Computed values

amorphous In-Ga-Zn oxide (In:Ga:Zn = 3:2:1), O atom (bonded to 3 In and 1 Zn; 3.44 Å from the defect) at an O vacancy with one H 2.8 Å away (charge -1; as H on metal; the missing O was bonded to 4 In; the metals nearest to the vacant site are In at 1.7 Å, In at 2.0 Å, In at 2.2 Å, In at 2.4 Å and Ga at 3.4 Å)
functional: r²SCAN
remark: not checked against measurements; a learned potential made the glass; it may ionize in a larger cell; metals trap two of the electrons, and in HSE06 such forms are almost never as stable as charge +1; without the cell's charged background, about 0.2 eV higher per unit of positive charge; with the core hole its sign may differ
ΔEB(O 1s, initial state) with respect to the pristine-film O average: -0.20 eV
initial-state ΔBE(O 1s) vs. the same atom without the defect: -0.28 eV

amorphous In-Ga-Zn-O (In:Ga:Zn = 1:4:1), O atom (bonded to 2 Ga and 1 Zn; 3.07 Å from the defect) at an O vacancy (charge 0; the missing O was bonded to 3 Ga; nearest metals Ga at 2.2 Å, Ga at 2.3 Å, Ga at 2.3 Å, Zn at 2.8 Å and Ga at 3.1 Å)
functional: r²SCAN
remark: not checked against measurements; a learned potential made the glass; includes a lasting rearrangement of the glass; with the core hole its sign may differ
ΔEB(O 1s, initial state) with respect to the pristine-film O average: 0.19 eV
initial-state ΔBE(O 1s) vs. the same atom without the defect: -0.11 eV